First-principles data

aqueous [ReO3F(H2O)2], distorted octahedral, singlet
functional: B3LYP-D4/C-PCM with no outer waters
highest harmonic wavenumber: 3805 cm-1

alpha-quartz SiO2 (P3221), Hg on Si's site, net spin 1 μB at charge -1 and 0 μB at charge -2, in a metastable form at charge -2
functional: DD-r²SCAN
remark: such values missed their lab check
relaxation energy (charge -1, from the geometry of charge -2): 1.21 eV
Huang Rhys factor (charge -1, from the geometry of charge -2): 45
effective phonon energy (charge -1, along the -1/-2 configuration coordinate): 21 meV
relaxation energy (charge -2, from the geometry of charge -1): 1.47 eV
Huang Rhys factor (charge -2, from the geometry of charge -1): 53
effective phonon energy (charge -2, along the -1/-2 configuration coordinate): 23 meV

aqueous cleavage of the Si-Si bond of SiH3-SiH3 (a cluster model of silicon) by water (helped by NH3), 3 further explicit waters, etchant at 1 mol/L, associative path
functional: DLPNO-CCSD(T)/CBS//B3LYP-D4 plus ωB97M-V/SMD solvation
remark: this method missed its lab check
Gibbs energy of the reactant complex relative to the separated reactants (25 °C): 31.0 kJ/mol
Gibbs energy of the first transition state relative to the separated reactants (Si-O forms and H transfer, 25 °C): 88.7 kJ/mol
Gibbs energy of the first intermediate relative to the separated reactants (adduct, 25 °C): 82.4 kJ/mol
Gibbs energy of the second transition state relative to the separated reactants (Si-Si breaks, 25 °C): 92.8 kJ/mol
Gibbs energy of the second intermediate relative to the separated reactants (with the bond broken and a new group on the center, 25 °C): 74.6 kJ/mol
Gibbs energy of the third transition state relative to the separated reactants (H transfer, 25 °C): 75.5 kJ/mol

the reactant complex of the gas-phase ligand exchange TaF5 + Al(C2H5)3 → Ta(C2H5)F4 + Al(C2H5)2F, singlet
functional: ωB97M-V//ωB97X-D3(BJ)
remark: not checked against measurements
enthalpy at 298 K relative to the separated reactants: -50.1 kJ/mol

wurtzite-type AlN with zinc substituted on 16.7% and tantalum on 8.33% of the cation sites, stress-free, one quasi-random Al36Zn8Ta4N48 cell, single domain
functional: r²SCAN
remark: not checked against measurements
elastic constant C11: 347 GPa
elastic constant C12: 135 GPa
elastic constant C13: 110 GPa
elastic constant C33: 323 GPa
elastic constant C44: 100 GPa

indium gallium zinc oxide InGaZnO₄ (P2/m), manganese substituting for gallium, Ga and Zn ordered in rows, charge 0, spin 2, about Cs symmetry, nucleus: In with 6 O at 2.14 to 2.25 Å, 3.63 Å from the atom with the most spin, mean of 2 alike
functional: PBEsol on HSE06 geometries
remark: the isotropic part lacks core polarization
isotropic ¹¹⁵In hyperfine coupling a: 16.8 MHz
axial ¹¹⁵In hyperfine coupling b (A∥ = a + 2b): 0.93 MHz

ScNi₂Ga intermetallic (Fm3̄m), r2SCAN structure
functional: r²SCAN+SOC
ballistic conductance per area (across the (001) plane): 0.756 ×10¹⁵ S/m²
ballistic conductance per area (across the (110) plane): 0.862 ×10¹⁵ S/m²
ballistic conductance per area (across the (111) plane): 0.930 ×10¹⁵ S/m²

H interstitial in amorphous Ga-Zn-O (Ga:Zn = 5:1), 174-atom sample no. 4, Fermi level at the conduction band minimum, against ½H2
functional: HSE06
remark: a learned potential made the glass; not checked against measurements; includes a lasting rearrangement of the glass
formation energy at the most stable site (charge -1, as a hydroxyl beside two trapped electrons): 0.19 eV

gaseous PtO3, name: platinum trioxide
functional: ωB97M-V//ωB97X-D3(BJ)
O 2p share of the extra electron's orbital in the relaxed anion: 74 %
Pt 5d share of the extra electron's orbital in the relaxed anion: 24 %
root-mean-square radius of the extra electron's orbital in the relaxed anion: 1.6 Å

Ru (P6₃/mmc), lead on a ruthenium site at a coherent twin boundary (CTB) on (101̄1)
functional: RPBE on r²SCAN geometries
remark: not checked against measurements
segregation energy (on the tighter site in the fault plane, negative if bound): -0.077 eV
segregation energy (on the lowest site near the fault, negative if bound): -0.298 eV

c-Si, interstitial iron paired with interstitial hydrogen, net spin 3 μB at charge +2 and 2 μB at charge +1, in a metastable form at charge +2
functional: DD-r²SCAN
remark: one charge would lose its carrier to a band
mass-weighted displacement ΔQ between the charge states (+2/+1): 1.67 amu^½ Å
largest displacement of an atom between the charge states (+2/+1): 0.23 Å

interfacial Si dangling bond with two Si and one O neighbours at SiO₂ on Si₀.₇₅Ge₀.₂₅(001) coherently strained to Si, 0.7 Å into the Si0.75Ge0.25 from interface 2, total charge 0, reaction: Si• + H2O → Si-OH + H
functional: HISS
remark: one path at one site in one model; the released atom ends up bonded, not free; an end point may not be fully relaxed; the path dips below its start; not checked against measurements
reaction energy (final less initial state): -1.06 eV